crystal	system	method	shortest bond from adsorbate In to surface N [angstrom]	maximum change in In–C bond length upon adsorption [angstrom]
InMe3 adsorbed on AlN(10-10), with one NH2 on each top Al and one H on each top N	associative (non-dissociative) adsorption at 1.08 nm⁻²	r2SCAN+rVV10	2.38	0.028